Calculated properties

compound; symmetry; system; theory; remark; result
Ag4Hg2SiGeS8; Pm, #6; -; DFT (PBEsol); -; "onset of strong absorption (10 per μm) 2.001 eV; reflectance at 589 nm 28.36 %; refractive index at 589 nm 3.178; extinction coefficient at 589 nm 0.538; refractive index at 193 nm 2.100; extinction coefficient at 193 nm 1.712"
ZnIn3AsTe4; P1, #1; Cu(Zn), 1 in 4; hybrid DFT (HSE06); doubtful: it includes the strain energy of another functional's geometry; substitution energy 1.43 eV
Cd5HgTe6 (cadmium mercury telluride); R3, #146; -; r²SCAN+rVV10; -; "calculated widest gap near the Fermi level 0.890 eV; calculated gap between filled and empty levels 0.890 eV"
intermetallic CaZnSn; Cmcm, #63; -; DFT (r2SCAN); -; density of states within about 0.4 eV of the Fermi level 0.211 states/eV per atom
MnCo2Sn; Fm-3m; Ga substituting for Sn, 1 in 8; BEEF-vdW; -; "density of states within about 0.4 eV of the Fermi level 0.496 states/eV per atom; spin polarisation near the Fermi level 40.92 %; net spin moment of the cell 39.42 μB; largest spin moment on one atom 3.238 μB"
intermetallic La3Ir2PtSn3 (10-10) surface; P-62m, #189; 19.4 Å film; DFT (PBEsol); -; work function 2.84 eV
Zn4P2Sb3As3; P1, #1; -; DFT (r2SCAN); -; "density of states within about 0.4 eV of the Fermi level 0.095 states/eV per atom; energy of mixing from Zn2PSb3 and Zn2PAs3 in the Cmc21 structure -4.106 meV/atom"
Sn4GeTe5 (100) surface; I4, #79; 9.8 Å film; DFT (PBEsol); -; ionization energy 4.36 eV
YPdAu4; R3m; Cd substituting for Au (6-fold site), 6.25% Cd; MS0; -; density of states within about 0.4 eV of the Fermi level 0.413 states/eV per atom
intermetallic Nb2Mo3; R-3m, #166; V(Mo)⁰ (next to 2 Mo and 6 Nb), 35-atom cell; DFT (r2SCAN); -; density of states within about 0.4 eV of the Fermi level 0.628 states/eV per atom
Ti6Al2C (titanium aluminum carbide); Fm-3m, #225; (111)-oriented surface, 14.1 Å film; DFT-LDA; doubtful; work function 4.45 eV
intermetallic Ta3Al (001) surface; Cmcm, #63; 4.7 Å film; r²SCAN+SOC; -; density of states within about 0.2 eV of the Fermi level 1.155 states/eV per atom
YCuO3 (yttrium copper oxide); Pbcm, #57; N(O) (next to 2 Cu), 1 in 24; DFT (PBEsol); -; "net spin moment of the cell 1 μB; largest spin moment on one atom 0.558 μB"
Na2TlNbO4 (sodium thallium niobium oxide); I-42m, #121; Sn(Nb), 1 in 4; DFT (r2SCAN); -; "net spin moment of the cell 1 μB; largest spin moment on one atom 0.135 μB"
ZrCoBC (100) surface; P4/nmm, #129; 5.0 Å film; vdW-DF3-opt1; doubtful: it includes the strain energy of another functional's geometry; surface energy 3.24 J/m²
NbN (niobium nitride); P-62m, #189; Ta(Nb) (3-fold site), 1 in 18; HSE12s+SOC; -; density of states within about 0.4 eV of the Fermi level 0.104 states/eV per atom
Pd2F5 (palladium fluoride); P-1, #2; O(F) (site 2 of 3), 1 in 20; hybrid DFT (HSE06); -; density of states within about 0.4 eV of the Fermi level 0.234 states/eV per atom
intermetallic LaAuSn (110) surface; F-43m, #216; 12.2 Å film; r²SCAN+D3(BJ); -; surface energy 1.33 J/m²
In2Al2GaP3S3; Pmm2, #25; -; DFT (r2SCAN); -; "hole mass (harmonic mean over directions) 1.075 m_e; shear modulus (Hill average) 27.00 GPa; Young's modulus (Hill average) 68.92 GPa; energy of mixing from In2Ga3P3S3 and In2Al3P3S3 in the Pmm2 structure -8.484 meV/atom; Poisson's ratio (Hill average) 0.276; longitudinal speed of sound in a polycrystal 4.973 km/s"
Ga5AlNP5; Pm, #6; Li(i)⁰, 24-atom cell; DFT (r2SCAN); -; largest shift of a host atom 0.166 Å
intermetallic Ta2Nb5 (0001) surface; R-3m, #166; 19.9 Å film; vdW-DF3-opt2; -; work function 4.15 eV
Ta6C5 (tantalum carbide); C2/m, #12; -; DFT (PBEsol); -; density of states within about 0.4 eV of the Fermi level 0.314 states/eV per atom
Pt5Se7Te3; Cm, #8; -; DFT (r2SCAN); -; density of states within about 0.4 eV of the Fermi level 0.293 states/eV per atom
InGa4AlSb6 (indium gallium aluminum antimonide); Cm, #8; (010)-oriented surface, 6.5 Å film; hybrid DFT (HSE06); -; ionization energy 5.39 eV
Ir8Pt; I4/mmm; neutral O interstitial, 27-atom cell; hybrid DFT (HSE06); -; density of states within about 0.4 eV of the Fermi level 0.733 states/eV per atom
LaAuGe; -; (11-20) film, about 9 Å thick (on the ordered crystal's own axes), with Cu for the outermost Au; hybrid DFT (HSE06); -; work function 3.37 eV
InBNP (010) surface; Cm, #8; 7.5 Å film; DFT (PBEsol); -; calculated smallest direct gap 0.592 eV
InGa3Se3S; -; Zn(Ga) (next to 1 In, 1 S and 2 Se) in a sheet, 1 in 12; DFT-LDA; doubtful: the moment doesn't fit the electron count, so bands are partly filled on this k-mesh; "calculated widest gap near the Fermi level 1.089 eV; calculated gap between filled and empty levels 0.000 eV"
intermetallic PtAg2 (100) surface; P2/m, #10; 13.8 Å film; DFT (PBEsol); -; density of states within about 0.2 eV of the Fermi level 0.422 states/eV per atom
Ca4Ir; Pm-3m; neutral Ir vacancy, 40-atom cell, Ca-rich; DFT (r2SCAN); doubtful; formation energy -0.46 eV
Cs2NaCrF6 (cesium sodium chromium fluoride); Fm-3m, #225; V(Cr)⁰, 40-atom cell; hybrid DFT (HSE06); doubtful; calculated widest gap near the Fermi level 1.704 eV
Cs8S2TeSe; C2/m, #12; -; MACE-MPA-0 (machine-learned potential); -; formation energy -1.03 eV per atom